Calculated properties

ZrFe₂SrO₆ (P4/mmm) by MACE-MPA-0 (machine-learned potential) → lowest optical phonon frequency at Γ (imaginary shown as negative) -217.8 cm^-1
NbScSr₂O₆ (P4/mmm) by GGA-PBEsol (remark: doubtful) → conduction-band effective mass 0.42 m_e
Al₃YN₄ (Pm-3m), fixed ScAl₃N₄ cell by GGA-PBEsol → conduction-band effective mass 0.32 m_e
BaSnZr2O6 (Pmm2) by MACE-MPA-0 (machine-learned potential) (remark: without LO-TO splitting) → highest-frequency Γ mode without LO–TO splitting 669 cm^-1